{"formula": "calcium nitride", "sg": "P-3m1", "xc": "TPSSh", "calculated VBM–CBM gap [eV]": 2.36, "experiment": "Ca3N2 (α, anti-bixbyite, Ia-3): band gap 1.55 eV"}